Simulation summary

crystal & symmetry & case & observed & theory & remark & result \\
\hline
In2CTe & R3m & neutral In-on-Te antisite, under -1% of biaxial strain in the (0001) plane (on the ordered crystal's own axes), 28-atom cell, from the pure elements & - & r²SCAN & doubtful: it includes the strain energy of another functional's geometry & defect formation energy 1.65 eV \\
ordered CaAs$_{2.5}$P$_{0.5}$ & No. 8 & - & - & PET-OMAD-S (machine-learned potential) & - & bulk modulus 47 GPa \\
ordered W$_{0.75}$Mo$_{0.25}$S$_{2}$ & No. 44 & Sb-for-Mo substitution, on 1 of 4 sublattice sites & - & PBE+D3(BJ) & - & lattice constant a 3.192 Å; lattice constant b 24.12 Å; lattice constant c 5.531 Å; mean distance from the doped site to its 6 nearest neighbours 2.546 Å; change in volume per atom 1.933 % \\
NbTiBa$_{2}$O$_{6}$ & No. 123 & - & - & vdW-DF2 & - & density of states within about 0.4 eV of the Fermi level 0.219 states/eV per atom \\
Sc4C3N & Pm-3m & neutral C interstitial, 32-atom cell, from the pure elements & - & GGA-PBEsol & doubtful & defect formation energy -1.05 eV \\
yttrium niobate (YNbO$_{4}$) & No. 13 & - & YNbO4 (β-fergusonite, C2/c): density = 5.57 g/cm³ (calculated from cell) & GGA-PBEsol & - & lattice constant a 5.087 Å; lattice constant b 5.389 Å; lattice constant c 5.278 Å; density 5.674 g/cm³; mean distance to the nearest neighbour 1.965 Å; β of the conventional cell 96.07 ° \\
PdNi$_{2}$CoSi$_{8}$ & No. 25 & - & - & GGA-PBEsol & - & density of states within about 0.4 eV of the Fermi level 0.227 states/eV per atom; energy of mixing from CoNi3Si8 and CoPd3Si8 in the Pmmm structure 11.95 meV/atom \\
MoTaS$_{2}$Te$_{2}$ & No. 8 & atomically thin sheet, layer count 2 & - & DFT-LDA & doubtful & work function 5.28 eV \\
(100)-oriented RuAsN surface & No. 31 & 5.7 Å thick & - & r²SCAN & doubtful: it includes the strain energy of another functional's geometry & surface energy 1.47 J/m2 \\
Ge$_{2}$SiN$_{4}$ & No. 9 & neutral vacancy on the Ge sublattice (site 1 of 2), 28-atom supercell, referenced to the pure elements & - & GGA-PBE & doubtful: it includes the strain energy of another functional's geometry & defect formation energy 7.05 eV \\
MoWTaN$_{3}$ & No. 146 & Bi-for-W substitution, +0.75% (0001) epitaxial strain, dopant fraction 1/4 & - & GGA-PBE & - & lattice constant a 5.068 Å; lattice constant c 8.842 Å; mean distance from the doped site to its 6 nearest neighbours 2.446 Å; change in volume per atom 3.090 % \\
HfWN2O2 & Pc & (010) surface, 5.0 Å film & - & GGA-PBEsol & - & surface energy 0.52 J/m2 \\
ordered Mg$_{0.5}$Zn$_{0.5}$Cl$_{2}$ & No. 10 & - & - & GLLB-SC & - & hole mass (harmonic mean over directions) 1.486 m_e \\
(11$\bar{2}$0)-oriented ScBC surface & No. 194 & 8.7 Å thick & - & DFT-LDA & - & work function 3.71 eV \\
Ti$_{4}$C$_{3}$N & No. 221 & - & - & AM05 & - & density of states within about 0.4 eV of the Fermi level 0.227 states/eV per atom; shear modulus (Hill average) 208.0 GPa; Young's modulus (Hill average) 498.9 GPa; energy of mixing from TiN and TiC in the Fm-3m structure -33.73 meV/atom; Poisson's ratio (Hill average) 0.199; longitudinal speed of sound in a polycrystal 10.35 km/s \\
zinc silicon nitride (ZnSiN$_{2}$) & No. 156 & (11$\bar{2}$0) facet, 9.2 Å thick & - & HSE06@PBE & - & electron affinity 3.74 eV \\